formula  case  functional  remark  net number of Ru atoms deposited per unit area per cycle at 100 °C [atoms/nm²]  net number of Ru atoms deposited per unit area per cycle at 200 °C [atoms/nm²]  net number of Ru atoms deposited per unit area per cycle at 300 °C [atoms/nm²]  net number of Ru atoms deposited per unit area per cycle at 400 °C [atoms/nm²]
thermal ALD cycle Ru(CH2CHCHCH2)(CO)3 / purge / CH3OH / purge for Ru on Ru(0001)  doses: 10 Pa for 2 s then 100 Pa for 10 s, with 5 s purges  a mean-field microkinetic model on rev-vdW-DF2 (worse than guessing on published processes)  this model missed its lab check; the precursor already loosens a ligand as it lands; the model has no sink for the precursor's carbon, so any that stays limits growth; no growth of Ru, with solid C favoured; that may be false, as this functional puts deposition too far uphill  0.00  0.00  0.00  0.00